With HSEsol, we obtain for HgZnSiS4 (I-4) a computed widest DOS gap near the Fermi level EF of 2.693 eV and a computed ε(lowest unoccupied) − ε(highest occupied) of 2.693 eV.